First-principles data

When the silver manganese telluride Ag4Mn3Te8 (space group #166) is calculated with r2SCAN+rVV10, the DOS near E_F (about ±0.4 eV) is 0.490 states/eV per atom, the spin polarisation of the electronic states near the Fermi level is 43.60 % and the maximum local spin moment is 4.070 μ_B.